Calculated properties

crystal & system & method & remark & result \\
\hline
bare (111)-oriented copper surface & Cl atom (in Al2Cl5; bonded to Al; one of 2 alike) of reacted Al2Cl6 (split into Al2Cl5 (on Cu) and Cl (on Cu)), coverage 1.14 per nm² & r2SCAN ΔSCF on r2SCAN+rVV10 geometries & not checked against measurements; other products may be lower & core-level Cl 2p3/2 binding-energy shift (relative to Cl bonded to Al in gaseous Al2Cl6, after adding the adsorbate-free surface's work function) -2.80 eV; initial-state part of the Cl 2p3/2 shift (relative to Cl bonded to Al in gaseous Al2Cl6, after adding the adsorbate-free surface's work function) -0.10 eV; final-state (screening) part of the Cl 2p3/2 shift (relative to Cl bonded to Al in gaseous Al2Cl6, after adding the adsorbate-free surface's work function) -2.70 eV \\
clean RuAl(110) slab & Cl atom (in Cl2Si; bonded to Si, and to Ru of the surface) of reacted SiCl4 (split into Cl2Si (on Ru) and 2 × Cl (on Al and Ru)), coverage 1.00 per nm² & PBEsol ΔSCF on r2SCAN+rVV10 geometries & not checked against measurements; other products may be lower & core-level Cl 2p3/2 binding-energy shift (relative to Cl bonded to Si in gaseous SiCl4, after adding the adsorbate-free surface's work function) -2.58 eV \\
bare (111)-oriented iridium surface & Cl atom (bonded to B) of intact adsorbed BCl3, coverage 0.98 per nm² & r2SCAN ΔSCF on r2SCAN+rVV10 geometries & not checked against measurements; at best metastable, as a reacted form is lower & core-level Cl 2p3/2 binding-energy shift (relative to Cl bonded to B in gaseous BCl3, after adding the adsorbate-free surface's work function) -2.84 eV; initial-state part of the Cl 2p3/2 shift (relative to Cl bonded to B in gaseous BCl3, after adding the adsorbate-free surface's work function) -0.48 eV; final-state (screening) part of the Cl 2p3/2 shift (relative to Cl bonded to B in gaseous BCl3, after adding the adsorbate-free surface's work function) -2.36 eV \\
dimerized Si(100) (2×1) fully covered by NH$_2$/H pairs, one per dimer, with the NH$_2$ groups in line along one side of the row & Cl atom (bonded to Si; Cl-Si 2.08 Å) of intact adsorbed SiH2Cl2, coverage 0.85 per nm² & PBEsol ΔSCF on r2SCAN+rVV10 geometries & not checked against measurements; at best metastable, as a reacted form is lower & core-level Cl 2p3/2 binding-energy shift (relative to Cl bonded to Si in gaseous SiH2Cl2) -2.70 eV \\
dimerized Ge(100) (2×1) fully covered by OH/H pairs, one per dimer, with the OH groups in line along one side of the row & Cl atom (in BCl2; bonded to B; one of 2 alike) of the adsorbed product of the step O-H* + BCl3 → O-BCl2* + HCl, coverage 0.78 per nm² & PBEsol ΔSCF on r2SCAN+rVV10 geometries & not checked against measurements; the product may have lower forms & core-level Cl 2p3/2 binding-energy shift (relative to Cl bonded to B in gaseous BCl3) -2.16 eV \\
InGaZnO$_4$ (amorphous, 6.9 surface OH per nm²) & Cl atom (bonded to Si; accepting 2 H bonds from O; one of 2 alike) of intact adsorbed Si2Cl6, coverage 0.86 per nm² & PBEsol ΔSCF on r2SCAN+rVV10 geometries & not checked against measurements; one small patch, and a learned potential made the glass; the surface is metastable, as it has a lower form; at best metastable, as a reacted form is lower; a bond of the surface opens & core-level Cl 2p3/2 binding-energy shift (relative to Cl bonded to Si in gaseous Si2Cl6) -3.05 eV \\
amorphous Al2O3 with 7.2 OH per nm² & Cl atom (bonded to Si; accepting an H bond from O) of intact adsorbed SiH2Cl2, coverage 0.90 per nm² & HSE06 ΔSCF on r2SCAN+rVV10 geometries & not checked against measurements; one small patch, and a learned potential made the glass; the surface is metastable, as it has a lower form; a bond of the surface opens & core-level Cl 2p3/2 binding-energy shift (relative to Cl bonded to Si in gaseous SiH2Cl2) -1.61 eV \\
SiO$_2$ (amorphous, dried, strained and exposed Si, free OH: 1.4/nm²) & Cl atom (in Cl3Zr; bonded to Zr; one of 3 alike) of reacted ZrCl4 (split into Cl3Zr (on O) and Cl (on Si)), coverage 0.69 per nm² & HSE06 ΔSCF on r2SCAN+rVV10 geometries & not checked against measurements; one small patch, and a learned potential made the glass; the surface is metastable, as it has a lower form; other products may be lower & core-level Cl 2p3/2 binding-energy shift (relative to Cl bonded to Zr in gaseous ZrCl4) -0.77 eV \\
Si$_{0.5}$Ge$_{0.5}$(100)-p(2×2) (clean, asymmetric-dimer model) & Cl atom (bonded to Si of the surface) of reacted SiMe3Cl (split into C3H9Si (on Ge) and Cl (on Si)), coverage 0.82 per nm² & HSE06 ΔSCF on r2SCAN+rVV10 geometries & not checked against measurements; one random arrangement of the alloy; other products may be lower & core-level Cl 2p3/2 binding-energy shift (relative to Cl bonded to Si in gaseous SiMe3Cl) -1.47 eV \\
bare (110)-oriented tungsten surface & Cl atom (in Cl3Mo; bonded to Mo, and to 3 W of the surface) of the adsorbed product of the step MoCl4* → MoCl3* + Cl* (earlier: MoCl5 dissociates at its bond to Cl), coverage 0.88 per nm² & RPBE ΔSCF on r2SCAN+rVV10 geometries & not checked against measurements; the product may have lower forms & core-level Cl 2p3/2 binding-energy shift (relative to Cl bonded to H in gaseous HCl, after adding the adsorbate-free surface's work function) -2.82 eV \\
bare Co(0001) & Cl atom (in Cl2MoO; bonded to Mo) of the adsorbed product of the step MoO2Cl2 → MoOCl2* + O*, coverage 1.19 per nm² & RPBE ΔSCF on r2SCAN+rVV10 geometries & not checked against measurements; the product may have lower forms & core-level Cl 2p3/2 binding-energy shift (relative to Cl bonded to Mo in gaseous MoO2Cl2, after adding the adsorbate-free surface's work function) -3.39 eV \\
Ru(0001)-(2×2) with 0.25 ML of O in hcp sites & Cl atom (bonded to B) of intact adsorbed BCl3, coverage 0.99 per nm² & RPBE ΔSCF on r2SCAN+rVV10 geometries & not checked against measurements; at best metastable, as a reacted form is lower & core-level Cl 2p3/2 binding-energy shift (relative to Cl bonded to B in gaseous BCl3, after adding the adsorbate-free surface's work function) -3.00 eV \\
clean NiAl(110) slab & Cl atom (in Cl3MoO; bonded to Mo, and to Al of the surface; Cl-Mo 2.52 Å, Cl-surface Al 2.44 Å) of reacted MoOCl4 (split into Cl3MoO (on Al and Ni) and Cl (on Al and Ni)), coverage 1.08 per nm² & r2SCAN ΔSCF on r2SCAN+rVV10 geometries & not checked against measurements; other products may be lower & core-level Cl 2p3/2 binding-energy shift (relative to Cl bonded to Mo in gaseous MoOCl4, after adding the adsorbate-free surface's work function) -2.42 eV; initial-state part of the Cl 2p3/2 shift (relative to Cl bonded to Mo in gaseous MoOCl4, after adding the adsorbate-free surface's work function) -0.38 eV; final-state (screening) part of the Cl 2p3/2 shift (relative to Cl bonded to Mo in gaseous MoOCl4, after adding the adsorbate-free surface's work function) -2.04 eV \\
TiN(111) covered by 2/3 ML O + 1/3 ML OH, both on the N sites that continue the bulk lattice & Cl atom (bonded to Ti of the surface) of adsorbed atomic Cl, coverage 1.08 per nm² & r2SCAN ΔSCF on r2SCAN+rVV10 geometries & not checked against measurements; an idealized termination; a bond of the surface opens; the hole is probably overscreened in this small cell & core-level Cl 2p3/2 binding-energy shift (relative to Cl bonded to H in gaseous HCl, after adding the adsorbate-free surface's work function) -4.58 eV; final-state (screening) part of the Cl 2p3/2 shift (relative to Cl bonded to H in gaseous HCl, after adding the adsorbate-free surface's work function) -3.60 eV \\
hydroxylated monoclinic HfO2(-111), with 2.3 terminal OH and 2.3 bridging OH per nm² & Cl atom (bonded to Ta, and to Hf of the surface; Cl-Ta 2.53 Å, Cl-surface Hf 2.89 Å) of intact adsorbed TaCl5, coverage 0.76 per nm² & HSE06 ΔSCF on r2SCAN+rVV10 geometries & not checked against measurements; a bond of the surface opens & core-level Cl 2p3/2 binding-energy shift (relative to Cl bonded to Ta in gaseous TaCl5, 2.32 Å from its heavy neighbour) -1.76 eV \\
bare Al(111) & Cl atom (bonded to Al of the surface; Cl-surface Al 2.18 Å) of the adsorbed product of the step MoO2Cl* → MoO2* + Cl* (earlier: MoO2Cl2 dissociates at its bond to Cl), coverage 0.91 per nm² & PBEsol ΔSCF on r2SCAN+rVV10 geometries & not checked against measurements; the product may have lower forms & core-level Cl 2p3/2 binding-energy shift (relative to Cl bonded to Mo in gaseous MoO2Cl2, after adding the adsorbate-free surface's work function) -4.30 eV \\
clean (10$\bar{1}$0) surface of wurtzite ZnO & Cl atom (bonded to 2 Zn of the surface) of the adsorbed product of the step MoO2Cl2 → MoO2Cl* + Cl*, coverage 0.75 per nm² & r2SCAN ΔSCF on r2SCAN+rVV10 geometries & not checked against measurements; the product may have lower forms & core-level Cl 2p3/2 binding-energy shift (relative to Cl bonded to Mo in gaseous MoO2Cl2) -2.75 eV; initial-state part of the Cl 2p3/2 shift (relative to Cl bonded to Mo in gaseous MoO2Cl2) -1.40 eV; final-state (screening) part of the Cl 2p3/2 shift (relative to Cl bonded to Mo in gaseous MoO2Cl2) -1.35 eV \\
NH$_2$/NH-terminated β-Si$_3$N$_4$(0001) with 6.0 NH$_2$ nm⁻² and 6.0 NH nm⁻² & Cl atom (bonded to Ta) of intact adsorbed TaCl5, coverage 0.67 per nm² & HSE06 ΔSCF on r2SCAN+rVV10 geometries & not checked against measurements; a bond of the surface opens & core-level Cl 2p3/2 binding-energy shift (relative to Cl bonded to Ta in gaseous TaCl5, 2.27 Å from its heavy neighbour) -4.82 eV \\
clean NiSi(010) (Pnma setting, b the shortest axis) & Cl atom (bonded to Si of the surface) of reacted BCl3 (split into BCl2 (on Ni and Si) and Cl (on Si)), coverage 0.89 per nm² & PBEsol ΔSCF on r2SCAN+rVV10 geometries & not checked against measurements; the thin slab distorts; the surface is metastable, as it has a lower form; other products may be lower & core-level Cl 2p3/2 binding-energy shift (relative to Cl bonded to B in gaseous BCl3, after adding the adsorbate-free surface's work function) -3.64 eV \\
bare (110)-oriented molybdenum surface & Cl atom (bonded to 3 Mo of the surface; one of 3 alike) of reacted MoOCl4 (split into ClMoO (on Mo) and 3 × Cl (on Mo)), coverage 0.89 per nm² & RPBE ΔSCF on r2SCAN+rVV10 geometries & not checked against measurements; other products may be lower & core-level Cl 2p3/2 binding-energy shift (relative to Cl bonded to Mo in gaseous MoOCl4, after adding the adsorbate-free surface's work function) -1.89 eV \\
AlN(0001) with 0.75 F per top-layer Al atom & Cl atom (bonded to Al of the surface) of reacted AlMe2Cl (split into C2H6Al (on Al and F) and Cl (on Al)), coverage 1.00 per nm² & PBEsol ΔSCF on r2SCAN+rVV10 geometries & not checked against measurements; the slab has an unscreened polarization field; other products may be lower & core-level Cl 2p3/2 binding-energy shift (relative to Cl bonded to Al in gaseous AlMe2Cl) -0.70 eV \\
clean C54-TiSi$_2$(001) & Cl atom (in C2H6AlCl; bonded to Al, and to Ti of the surface) of reacted AlMe2Cl (inserted into a surface bond), coverage 0.64 per nm² & RPBE ΔSCF on r2SCAN+rVV10 geometries & not checked against measurements; the thin slab distorts; the surface is metastable, as it has a lower form; other products may be lower & core-level Cl 2p3/2 binding-energy shift (relative to Cl bonded to Al in gaseous AlMe2Cl, after adding the adsorbate-free surface's work function) -2.49 eV \\
bare (111)-oriented rhodium surface & Cl atom (in Cl2Si; bonded to Si, and to Rh of the surface) of reacted SiH2Cl2 (split into Cl2Si (on Rh) and 2 × H (on Rh)), coverage 1.01 per nm² & r2SCAN ΔSCF on r2SCAN+rVV10 geometries & not checked against measurements; other products may be lower & core-level Cl 2p3/2 binding-energy shift (relative to Cl bonded to Si in gaseous SiH2Cl2, after adding the adsorbate-free surface's work function) -2.48 eV; initial-state part of the Cl 2p3/2 shift (relative to Cl bonded to Si in gaseous SiH2Cl2, after adding the adsorbate-free surface's work function) 0.72 eV; final-state (screening) part of the Cl 2p3/2 shift (relative to Cl bonded to Si in gaseous SiH2Cl2, after adding the adsorbate-free surface's work function) -3.20 eV \\
bare monoclinic ZrO2(-111) & Cl atom (bonded to 2 Zr of the surface) of reacted SiMe3Cl (split into C3H9Si (on O) and Cl (on Zr)), coverage 0.75 per nm² & PBEsol ΔSCF on r2SCAN+rVV10 geometries & not checked against measurements; other products may be lower & core-level Cl 2p3/2 binding-energy shift (relative to Cl bonded to Si in gaseous SiMe3Cl) -2.11 eV \\